Simulation summary

| Crystal | Space group | System | experimental value | Method | Theoretical band gap [eV] |
|---|---|---|---|---|---|
| anti-rutile Ti₂N | - | under uniaxial strain of +0.75% in the [110] direction | - | PBEsol | 0.00 |
| GaBr2I | P-1 | at 2 GPa | - | rVV10 | 1.99 |
| Ga₂Rh₃V | P4/mmm, no. 123 | - | - | r2SCAN | 0.00 |
| ZnAl2Se4 | I-42m | +1% biaxial strain in the (110) plane | unstrained ZnAl2Se4 (phase not stated): band gap = 3.68 eV (single crystal, 10 K, direct, A exciton series limit, E\|\|c, excitonic reflection spectra) | mBJ | 2.93 |